Ni2 Pd1 V1 (space group P4/mmm) / SCAN+rVV10 / volume: 12 Å3/atom
Au1 Cu1 O4 Rb2 (space group Amm2) / r2SCAN+D3(BJ) / max. Γ phonon freq. (computed cell): 646.3 cm⁻¹ / mixing enthalpy with respect to Cmcm RbCuO2 and Cmcm RbAuO2: 12.94 meV atom⁻¹
Ti2WAl3 (space group Cmmm) / DFT (r2SCAN) / calculated VBM–CBM gap: 0.0 eV
Mg1 O4 S1 (space group Pmn2_1) / r2SCANh (remark: doubtful: it includes the strain energy of another functional's geometry) / total-energy difference E − E_Cmcm: 29.81 meV atom⁻¹
Al2 Se4 Zn1 (space group P-42m), [110] axis strained uniaxially by -0.75% / DFT (PBEsol) / lowest zone-centre optic mode frequency (negative when imaginary): 78.31 cm⁻¹ / direction-averaged optical dielectric constant: 6.674 / zero-frequency electronic refractive index (directional average): 2.583
C1 Mg1 N2 (space group R-3m) / hybrid DFT (HSE06) / calculated Eg (direct): 2.167 eV
Hf1 O1 Sc2 W1 (space group P4/mmm) / DFT (PBEsol) / formation energy: -1.1 eV/atom
Zr2CoAs4 (space group P-4m2) / HSE12s+SOC / electronic density of states near the Fermi level (within about 0.2 eV): 0.367 states/eV per atom
N3 Nb1 Ta2 (space group P6_3/mmc) / DFT (PBEsol) (remark: without LO-TO splitting) / highest optical phonon frequency at Γ: 563 cm⁻¹
Mg1 Na1 Sb1 (space group P4/nmm) / hybrid DFT (HSE06) / formation energy: -0.6 eV/atom
Cu2 Hf1 Sc2 (space group P-3m1) / SCAN / formation energy: -0.1 eV/atom
Ba1 Ge2 O3 (space group Imma) / LAK / conduction-band effective mass: 0.42 mₑ
Pd6Te3Se (space group R3) / DFT (PBEsol) / formation energy: -0.4 eV/atom
ordered Si0.5Ge0.125Sn0.375 (space group P2), [001] axis strained uniaxially by +1.2% / DFT (PBEsol) / electronic density of states near the Fermi level (within about 0.2 eV): 0.042 states/eV per atom / E_strained − E_unstrained: 0.844 meV atom⁻¹ / stress along the uniaxial loading direction (positive for tension): 0.905 GPa
Au1 Na1 O2 (space group Cmcm) / hybrid DFT (HSE06) / calculated VBM–CBM gap: 2.7 eV
ZrCuIn (space group F-43m), on the lattice of ZrAuIn / DFT (r2SCAN) / mean nearest-neighbor separation: 2.801 Å / average Cu-site bond length (8 nearest neighbors): 2.801 Å